Simulation summary

SCAN gives a 2D slab of ordered W<sub>0.5</sub>Mo<sub>0.5</sub>S<sub>2</sub> (uniaxial Δa/a<sub>0</sub> = +0.75%, with a the shortest lattice vector) a CBM depth below vacuum of 4.36 eV. PBEsol predicts that a 2D slab of I2 Ni1 O8 has a CBM depth below vacuum of 7.20 eV. PBE gives a 2D slab of ordered WS<sub>1.5</sub>Se<sub>0.5</sub> (biaxial strain ε<sub>∥</sub> = +3%) (remark: doubtful) a CBM depth below vacuum of 4.09 eV. r2SCAN predicts that a sheet of GeS has a CBM depth below vacuum of 3.17 eV. PBE gives a 2D slab of Ge1 Se1 a CBM depth below vacuum of 3.41 eV. rSCAN gives a sheet of InCl3 a CBM depth below vacuum of 3.99 eV. PBE+D3 gives a 2D slab of ordered AlSe<sub>0.5</sub>S<sub>0.5</sub> (biaxial strain ε<sub>∥</sub> = +0.75%) a CBM depth below vacuum of 3.98 eV. PBEsol gives a 2D slab of F1 N1 Pb1 Sn1 (remark: doubtful) a CBM depth below vacuum of 4.98 eV.